First-principles data

| Formula | Space group | Case | Method | Remark | Result |
|---|---|---|---|---|---|
| orthorhombic thulium orthoferrite | - | - | r2SCAN+U | - | Tm-projected mean phonon frequency 129 cm^-1; Fe-projected mean phonon frequency 263 cm^-1; O-projected mean phonon frequency 426 cm^-1 |
| nickel monoboride (NiB) | Pnma | - | r2SCAN | without LO-TO splitting | highest-frequency Γ mode without LO–TO splitting 792 cm^-1 |
| spinel Y2CdS4 | - | at a temperature of 600 K | r2SCAN+rVV10 | - | phonon thermal conductivity (κph) 2.7 W/mK; kL (no isotope scattering) 2.7 W/mK; lattice thermal conductivity at a grain size of 100 nm 1.6 W/mK; thermal diffusivity due to phonons 1.7 mm²/s; volumetric heat capacity at constant volume 1.61 MJ/(m³ K); heat-capacity-weighted anharmonic linewidth (% of frequency) 3.4 |
| LiLa2MoO6 | P21/c | - | r2SCAN+U and HSE06 | - | ωLO,max 700 cm^-1 |